Sc3Te4 (space group C2/m), (110) surface, 7.8 Å film by DFT-r2SCAN -> work function 4.14 eV
Ca3La4, slab cut parallel to the (101) plane, ~11 Å thick ({771} of the parent cubic lattice) by DFT-r2SCAN -> work function 2.85 eV
cementite-type Cr3C (001), 6.7-Å-thick slab by r2SCAN+rVV10 -> work function 4.62 eV
LaYAgAl (110) (space group #216), 5.2-Å-thick slab by DFT-HSE06 -> work function 2.93 eV
MgVCo2 (110) (space group #123), 6.1-Å-thick slab by DFT-r2SCAN (remark: doubtful) -> work function 4.44 eV
Mg2Au3Ag3 (space group Immm), (100) surface, 9.6 Å film by r2SCAN+D4 (remark: doubtful) -> work function 4.26 eV
AuZn2Ga, (110) film, about 7 Å thick, with Hf for the outermost Au by DFT-HSE06 -> work function 3.63 eV
Ni5SnAs2, (001) film, about 11 Å thick (on the ordered crystal's own axes), with P for the outermost As by MS1 -> work function 5.19 eV
Au5Sn4 (001) (space group #87), 8.1-Å-thick slab by WC -> work function 4.41 eV
Ti4CoZn3 (space group P4/mmm), (110) surface, 8.5 Å film by HSEsol (remark: doubtful) -> work function 4.11 eV
ScTe (space group P63/mmc), (11-20) surface, 6.1 Å film by DFT-HSE06 -> work function 3.23 eV
LaIrAl, slab cut parallel to the (010) plane, thickness ≈ 8 Å, indices referred to the ordered cell, In substituted for the outermost Al by DFT-r2SCAN -> work function 3.45 eV
HfZrVS6 (space group #146), two-dimensional crystal, 1L by rVV10 -> work function 6.08 eV
AgCuTeO (100) (space group #129), 3.8-Å-thick slab by DFT-r2SCAN -> work function 5.09 eV
LaY4Al2, slab cut parallel to the (11-20) plane, slab thickness of about 8 Å, surface indexed in the ordered cell by DFT (LDA) -> work function 3.59 eV
In2TeMoO8 (010) (space group #65), 3.5-Å-thick slab by r2SCAN+D3(BJ)-ATM (remark: doubtful) -> work function 4.70 eV
ordered AlP0.5As0.5 (11-20) (space group #166), 9.0-Å-thick slab by DFT-HSE06 -> work function 4.73 eV
Au4AgSn, slab cut parallel to the (010) plane, slab thickness of about 13 Å, surface indexed in the ordered cell by TASK -> work function 4.52 eV
Mg2Rh3In (101) (space group #123), 11.9-Å-thick slab by DFT-HSE06 -> work function 3.79 eV
Cr4Fe5 (100) (space group #139), 8.3-Å-thick slab by DFT-PBEsol (remark: doubtful) -> work function 4.18 eV
TaW2S3Se3 (space group #8), two-dimensional crystal, 2L by r2SCAN+D3(BJ) (remark: doubtful) -> work function 5.34 eV
ScHfN2 (110) (space group #123), 6.7-Å-thick slab by r2SCAN+D3(BJ)+SOC -> work function 1.94 eV
LuPtSn (10-10) (space group #189), 6.4-Å-thick slab by HISS -> work function 3.55 eV
MgLaIrGe2 (space group I-4m2), (100) surface, 6.2 Å film by BEEF-vdW -> work function 3.82 eV